{"compound": "Ti5Na4O12", "space_group": "P-3", "method": "the study of doping limits (r2SCAN, against HSE06's band edges)", "n-type doping limit below the CBM [eV]": 0.07, "E_pin(p-type) − E_VBM [eV]": 1.75}
{"compound": "Ga5As3Te3", "space_group": "Pmm2", "method": "the study of doping limits (r2SCAN+rVV10, against HSE06's band edges)", "n-type doping limit below the CBM [eV]": 0.154, "E_pin(p-type) − E_VBM [eV]": -0.79}
{"compound": "Cu2Ga2TeSe3", "space_group": "C2", "method": "the study of doping limits (r2SCAN, against HSE06's band edges)", "n-type doping limit below the CBM [eV]": 0.45, "E_pin(p-type) − E_VBM [eV]": -0.19, "min(n-type doping limit below CBM, p-type doping limit above VBM) [eV]": -0.19}
{"compound": "Al2CS", "space_group": "I-42d", "method": "the study of doping limits (r2SCAN, against HSE06's band edges)", "n-type doping limit below the CBM [eV]": -0.77, "E_pin(p-type) − E_VBM [eV]": 1.17, "larger of the n-type and p-type doping limits [eV]": 1.17}
{"compound": "Cu2B2SeS3", "space_group": "C2", "method": "the study of doping limits (r2SCAN, against HSE06's band edges)", "n-type doping limit below the CBM [eV]": 1.68, "E_pin(p-type) − E_VBM [eV]": -0.70, "min(n-type doping limit below CBM, p-type doping limit above VBM) [eV]": -0.70}
{"compound": "Zn2CdMg2Se5", "space_group": "Imm2", "method": "the study of doping limits (r2SCAN, against HSE06's band edges)", "n-type doping limit below the CBM [eV]": -0.29, "E_pin(p-type) − E_VBM [eV]": -0.09, "larger of the n-type and p-type doping limits [eV]": -0.09}
{"compound": "GeAs2", "space_group": "Pbam", "method": "the study of doping limits (r2SCAN+rVV10, against HSE06's band edges)", "n-type doping limit below the CBM [eV]": -0.07, "E_pin(p-type) − E_VBM [eV]": -0.18}
{"compound": "ZnSiAsP", "space_group": "I2_12_12_1", "method": "the study of doping limits (r2SCAN, against HSE06's band edges)", "n-type doping limit below the CBM [eV]": 0.16, "E_pin(p-type) − E_VBM [eV]": -0.20, "min(n-type doping limit below CBM, p-type doping limit above VBM) [eV]": -0.20}
{"compound": "CdAg2SiTe3S", "space_group": "Cm", "method": "the study of doping limits (r2SCAN, against HSE06's band edges)", "n-type doping limit below the CBM [eV]": 0.67, "E_pin(p-type) − E_VBM [eV]": 0.01, "min(n-type doping limit below CBM, p-type doping limit above VBM) [eV]": 0.01}
{"compound": "CdAg2SiS4", "space_group": "I-42m", "method": "the study of doping limits (r2SCAN, against HSE06's band edges)", "n-type doping limit below the CBM [eV]": 0.88, "E_pin(p-type) − E_VBM [eV]": 0.31}
{"compound": "chalcopyrite CuGaTe2", "space_group": "I-42d", "method": "the study of doping limits (r2SCAN, against HSE06's band edges)", "n-type doping limit below the CBM [eV]": 0.608, "E_pin(p-type) − E_VBM [eV]": -0.38}
{"compound": "γ-CuBr", "space_group": "F-43m", "method": "the study of doping limits (r2SCAN, against HSE06's band edges)", "n-type doping limit below the CBM [eV]": 1.88}